First-principles data

Q: What does r²SCAN+rVV10 give for a (2 0 -1)-oriented brannerite-type CdV2O6 surface?
A: The surface energy per unit area is 0.87 J m-2.

Q: What does DFT (r2SCAN) give for a (1 0 1)-oriented tetragonal Ca2InPN4 surface in I-4, tetragonal (remark: may be polar)?
A: The surface energy per unit area is 1.27 J m-2.

Task: estimate the DFT (r2SCAN) result for the (310) surface of Dy2Ir2Sn in P4/mbm.
Answer: surface energy per unit area 1.21 J m-2

Task: estimate the r²SCAN+rVV10 result for a (0 1 0)-oriented layered perovskite Ca3Ti2O7 surface (remark: perhaps lowered by a distortion).
Answer: surface energy per unit area 1.16 J m-2

Task: estimate the DFT (r2SCAN) result for a (1 1 1)-oriented double perovskite Ca2LuNbO6 surface.
Answer: surface energy per unit area 1.29 J m-2

Q: What does DFT (PBEsol) give for a (0 0 1)-oriented tetragonal Mo5Si3 surface in I4/mcm, tetragonal?
A: The surface energy per unit area is 2.59 J m-2.

Q: What does DFT (r2SCAN) give for the (105) surface of Mg2PdCd2 in I4/mmm?
A: The surface energy per unit area is 0.81 J m-2.

Task: estimate the DFT (r2SCAN) result for the (11-23) surface of Ca2RhZn3 in R-3m.
Answer: surface energy per unit area 0.88 J m-2

Q: What does DFT (r2SCAN) give for a (1 0 0)-oriented tetragonal Ba2Al7Si surface in P-4m2, tetragonal?
A: The surface energy per unit area is 0.77 J m-2.

Q: What does r²SCAN+rVV10 give for the (001) surface of Ba8Bi4O17 in Cm (remark: may be polar)?
A: The surface energy per unit area is 0.99 J m-2.

Q: What does DFT (r2SCAN) give for a (3 1 0)-oriented A15 Mo3Ga surface?
A: The surface energy per unit area is 2.93 J m-2.

Task: estimate the DFT (r2SCAN) result for a (01-18)-oriented rhombohedral HgPb4 surface in R-3m, rhombohedral.
Answer: surface energy per unit area 0.31 J m-2

Task: estimate the DFT (r2SCAN) result for the (111) surface of Pd4CdSi2 in P42/mnm.
Answer: surface energy per unit area 1.21 J m-2

Task: estimate the DFT (r2SCAN) result for a (1 0 1)-oriented orthorhombic V12Ga3Ge surface in Pmmm, orthorhombic.
Answer: surface energy per unit area 2.24 J m-2

Task: estimate the r²SCAN+rVV10 result for a (11-20)-oriented rhombohedral Ba2F5 surface in R-3m, rhombohedral (remark: may be polar).
Answer: surface energy per unit area 0.60 J m-2

Q: What does r²SCAN+rVV10 give for a (0 0 1)-oriented tetragonal Ba2Cd surface in I4/mmm, tetragonal?
A: The surface energy per unit area is 0.33 J m-2.

Task: estimate the DFT (r2SCAN) result for a (1 0 1)-oriented triclinic Nb48FeSi15 surface in P1, triclinic.
Answer: surface energy per unit area 2.56 J m-2

Q: What does DFT (r2SCAN) give for a (1 0 -1)-oriented triclinic Ag5Au3S4 surface in P1, triclinic (remark: perhaps lowered by a distortion)?
A: The surface energy per unit area is 0.28 J m-2.

Q: What does r²SCAN+rVV10 give for the (10-10) surface of Nb2PtAl3 in P63/mmc?
A: The surface energy per unit area is 2.34 J m-2.

Q: What does DFT (PBEsol) give for a (1 1 0)-oriented Heusler Ni2TiGa surface in Fm-3m, cubic (spin polarization neglected)?
A: The surface energy per unit area is 1.95 J m-2.

Q: What does DFT (r2SCAN) give for a (0 2 1)-oriented monoclinic Zn16Se15Br surface in Cm, monoclinic?
A: The surface energy per unit area is 0.30 J m-2.

Task: estimate the r²SCAN+rVV10 result for a (1 0 -1)-oriented monoclinic YSc3O6 surface in P21/m, monoclinic.
Answer: surface energy per unit area 1.73 J m-2

Q: What does DFT (r2SCAN) give for a (1 1 2)-oriented orthorhombic UTi3Tc4 surface in Pmmm, orthorhombic?
A: The surface energy per unit area is 2.23 J m-2.

Task: estimate the DFT (PBEsol) result for the (101) surface of SrCu4Sn2 in I4/mcm.
Answer: surface energy per unit area 1.04 J m-2

Task: estimate the DFT (r2SCAN) result for the (31-3) surface of Nb7P4 in C2/m.
Answer: surface energy per unit area 1.97 J m-2

Task: estimate the r²SCAN+U+rVV10 result for a (0 2 1)-oriented monoclinic Zr2WO6 surface in C2/m, monoclinic.
Answer: surface energy per unit area 1.26 J m-2

Task: estimate the DFT (r2SCAN) result for a (1 1 -2)-oriented monoclinic Dy2Cu3Ga surface in Cm, monoclinic.
Answer: surface energy per unit area 1.26 J m-2

Task: estimate the r²SCAN+rVV10 result for a (1 1 0)-oriented cubic Ba2HfTiO6 surface in Fm-3m, cubic.
Answer: surface energy per unit area 1.56 J m-2

Q: What does DFT (r2SCAN) give for a (1 1 0)-oriented tetragonal LaNiAs2 surface in I-4m2, tetragonal (spin polarization neglected)?
A: The surface energy per unit area is 0.60 J m-2.

Q: What does DFT (r2SCAN) give for a (11-21)-oriented hexagonal Cu5Al surface in P-62m, hexagonal?
A: The surface energy per unit area is 1.68 J m-2.

Task: estimate the DFT (r2SCAN) result for a (1 0 0)-oriented tetragonal BaAg2GeTe4 surface in I-42m, tetragonal.
Answer: surface energy per unit area 0.23 J m-2

Task: estimate the DFT (r2SCAN) result for a (0 0 1)-oriented orthorhombic Al5Si surface in Cmmm, orthorhombic.
Answer: surface energy per unit area 0.98 J m-2